Calculated properties

Task: estimate the GGA-PBEsol result for Zr2Zn2GaGe [P-6m2, #187].
Answer: (ρλ)_c 10.04 10⁻¹⁶ Ω m²

Task: estimate the GGA-PBEsol result for indium [R-3m, #166].
Answer: (ρλ)_c 6.769 10⁻¹⁶ Ω m² and energy relative to the I4/mmm phase 10.28 meV/atom

Q: What does GGA-PBEsol give for LaCuSi [I-4m2, #119] (remark: doubtful)?
A: The (ρλ)_c is 25.73 10⁻¹⁶ Ω m².

Task: estimate the GGA-PBEsol result for Ta2CSn [R-3m, #166].
Answer: (ρλ)_c 8.388 10⁻¹⁶ Ω m²

Q: What does r²SCAN give for TaNb2Rh3 [P4/mmm]?
A: The (ρλ)_c is 7.072 10⁻¹⁶ Ω m².

Q: What does r²SCAN give for HfTiSi [I4/mmm, #139]?
A: The (ρλ)_c is 12.90 10⁻¹⁶ Ω m² and the energy relative to the P-62m phase is 41.41 meV/atom.

Task: estimate the r²SCAN result for TiCuGe [P4/nmm, #129].
Answer: (ρλ)_c 11.88 10⁻¹⁶ Ω m²

Task: estimate the GGA-PBEsol result for IrAl [P3m1, #156].
Answer: (ρλ)_c 16.71 10⁻¹⁶ Ω m²

Q: What does r²SCAN give for CaAu2As2 [I4/mmm, #139]?
A: The (ρλ)_c is 12.44 10⁻¹⁶ Ω m².

Task: estimate the r²SCAN result for IrNiSi4 [R-3m].
Answer: (ρλ)_c 19.48 10⁻¹⁶ Ω m²

Q: What does GGA-PBEsol give for Ga2AlAs3 [P-3m1]?
A: The (ρλ)_c is 8.791 10⁻¹⁶ Ω m².

Q: What does r²SCAN give for CTiV [P3m1, #156] ((1+1) SL)?
A: The (ρλ)_c is 7.821 10⁻¹⁶ Ω m².

Task: estimate the r²SCAN result for SrCuIn3 [I4mm, #107] (at the lattice parameters of LaCuIn3).
Answer: (ρλ)_c 14.58 10⁻¹⁶ Ω m²

Task: estimate the r²SCAN result for AuCu2Sn [P3m1, #156].
Answer: (ρλ)_c 8.749 10⁻¹⁶ Ω m²

Q: What does r²SCAN give for LaTiAs [P4/nmm]?
A: The (ρλ)_c is 36.51 10⁻¹⁶ Ω m².

Task: estimate the GGA-PBEsol result for CaTiPd2 [P4/mmm, #123].
Answer: (ρλ)_c 17.77 10⁻¹⁶ Ω m²